amorphous SiO$_2$ surface bearing 4.1 OH groups per nm², reaction CoCp(CO)2 → Co(C5H5)(CO)* + CO (CoCp(CO)2 = dicarbonyl(cyclopentadienyl)cobalt) at a full inhibitor layer of acetic acid (bound by AcOH + OH* → C2H3O2* + H2O; 3.4 per nm²), 1.45 nm² supercell by rev-vdW-DF2//r2SCAN+rVV10 (remark: not checked against measurements; from a constrained structure, not a true saddle; one patch of a glass that a learned potential made; the slab has a lower form) -> TS energy relative to separated reactants 1.89 eV, activation energy E$_a$ referenced to the adsorbed state 2.45 eV, shift of the transition-state energy by the inhibitor, inhibited less uninhibited surface, each at its best site 0.48 eV
amorphous HfO2 with 6.7 F per nm², bis(cyclopentadienyl)ruthenium adsorbed, 1.19 nm² cell by HSE06-D3(BJ)//r2SCAN+rVV10 (remark: not checked against measurements; one patch of a glass that a learned potential made; the slab has a lower form) -> adsorption energy of the intact molecule, negative when bound -1.30 eV
clean W(110), inhibitor layer of pinacolborane (bound by HBpin → BC6H12O2* + ½ H2), 1.48 nm² supercell by optB88-vdW//r2SCAN+rVV10 (remark: r2SCAN+rVV10 missed its lab check on layers' densities and losses) -> saturation coverage, until sites run out or further molecules gain over 1.6 eV less than the first 2.7 molecules per nm²
clean Ru(0001), reaction Mn(EtCp)2 → C14H17Mn* + H* (by C-H scission; Mn(EtCp)2 = bis(ethylcyclopentadienyl)manganese), cell footprint 1.01 nm², gas pressure set to 10 Pa by transition-state theory on optB88-vdW//r2SCAN+rVV10 (remark: r2SCAN+rVV10 missed its lab check on sticking probabilities; crowded by its periodic images; the adsorbed molecule has a nearly broken bond) -> Arrhenius activation energy of the surface reaction starting from the adsorbed state at 250 °C 0.23 eV, log k (base 10, k in s⁻¹) for the surface reaction from the adsorbed state at 250 °C 10.8
O-covered TiN(111) (1 ML O in the sites the next N layer would occupy), 1/3 of the O carrying H, bis(ethylcyclopentadienyl)ruthenium adsorbed on a full inhibitor layer of 3-hexyne (bound by hexyne + H* → C6H11*; 3.1 per nm²), 1.62 nm² supercell by r2SCAN+rVV10 -> closest approach of the molecule's C to any inhibitor H atom 2.57 Å, vertical distance of the precursor's Ru above the undisturbed layer's highest heavy atom 3.2 Å, net Bader charge of the adsorbed molecule 0.01 e